| Formula | Symmetry | Case | Functional | Remark | Result |
|---|---|---|---|---|---|
| MgIrZn2 | I-4m2, tetragonal | - | r²SCAN-L | - | average volume per atom 14.6 Å3/atom |
| LiCdIrH6 | F-43m, cubic | - | N12 | - | average volume per atom 8.4 Å3/atom |
| YNiSb | F-43m | - | PBEsol | without LO-TO splitting | top zone-centre optical mode 202 cm-1 |
| ZrP2O6F2 | P-3m1, trigonal | +3% biaxial strain in the (0001) plane, other dimensions held | SevenNet-0+D3(BJ) (machine-learned potential) | - | minimum optical phonon frequency ω_min at the Γ point (imaginary modes negative) 65.22 cm-1 |
| SnSeTe | P-3m1, trigonal | +3% biaxial strain in the (0001) plane, other dimensions held | LDA | doubtful: it relaxed to a cell whose proportions differ from the given one's by over 8%; without LO-TO splitting | top zone-centre optical mode 194 cm-1 |
| InAlSe2 | C2/m | - | PBEsol | without LO-TO splitting | top zone-centre optical mode 434 cm-1 |
| ordered AlP0.75Sb0.25 | Amm2, orthorhombic | -1% uniaxial strain along [100] | PBEsol | - | unit-cell edge length a 3.942 Å; b 7.983 Å; unit-cell edge length c 11.33 Å; theoretical density 3.005 g/cm³; average nearest-neighbor distance 2.402 Å; shortest bond length from Sb to its first coordination sphere 2.551 Å |
| CsKZn2P2 | P-3m1, trigonal | - | WC | - | theoretical minimum direct energy gap 0.711 eV |